Simulation summary

At the rVV10 level, a neutral O interstitial in Hf2Zr2TaS10 (space group P-3m1) (45-atom cell) shows an electronic density of states near the Fermi level (within about 0.4 eV) of 0.221 states/eV per atom.
According to vdW-DF-C09, Pd(3 1 1) (space group No. 225) (film thickness 5.8 Å) has an electronic density of states near the Fermi level (within about 0.2 eV) of 2.190 states/eV per atom.
According to r²SCAN+rVV10, Zn_Fe in CoFe3Nb2 (space group No. 194) (1/18 substitution) has an electronic density of states near the Fermi level (within about 0.4 eV) of 0.999 states/eV per atom, a spin polarization near the Fermi level of 12.00 %, a total magnetic moment per cell of 50.3 μB and a maximum spin magnetic moment on a single atom of 2.654 μB.
According to MACE-MPA-0 (machine-learned potential), AsPt5Sc (space group No. 123) has a V/N of 16.5 Å³/atom.
According to PBEsol, Al3CoCu3Ir2 (space group No. 42) has an enthalpy of formation of -0.35 eV per atom.
According to r²SCAN+SOC, AuY(1 0 0) (space group No. 63) (film thickness 9.2 Å) has an electron work function of 3.21 eV.
At the LDA level, a film, in (100) orientation, of AgAl (~9 Å thick ({110} of the parent cubic lattice)) shows an electronic density of states near the Fermi level (within about 0.2 eV) of 0.404 states/eV per atom.
According to PBEsol, P substituting for S (site 2 of 2) in ZnIn2S2Se2 (space group P1) (1 in 10) has a total magnetic moment per cell of 1 μB and a maximum spin magnetic moment on a single atom of 0.366 μB.
At the r2SCAN level, Mg2S7Se2TeZn8 (space group No. 6) shows an enthalpy of formation of -1.02 eV per atom.
According to LDA, the (100) surface of CoNi2Cu (space group I4/mmm) (7.0 Å film) has a total magnetic moment per atom of 0.71 μB per atom.
According to MEAM (force field), CoMn2Ni (space group No. 119) has a lowest optical-branch frequency at the BZ center (negative for an imaginary mode) of 179.9 cm⁻¹.
At the GFN1-xTB (tight binding) level, neutral v_Si (site 11 of 15) in Si15Sn (space group No. 156) (simulation box of 64 atoms) shows an electronic density of states near the Fermi level (within about 0.4 eV) of 0.159 states/eV per atom.
At the HSE06 level, antiperovskite AlCY3 shows a calculated highest occupied to lowest unoccupied eigenvalue gap of 0.000 eV.
At the PBEsol level, Al5As3Ga3P5 (space group No. 8) shows a Hill shear modulus of 45.22 GPa, an E_VRH of 114.2 GPa, a Poisson's ratio (Voigt–Reuss–Hill average) of 0.263 and an empirically estimated Vickers hardness of 6.828 GPa.
According to PBEsol, GeMgPb2S2Se2 (space group No. 5) has an enthalpy of formation of -0.63 eV per atom.
At the r²SCAN+rVV10 level, neutral v_Sr in HNSr2 (space group No. 166) (28-atom simulation cell, with respect to the elemental phases) shows an E_f of 4.28 eV.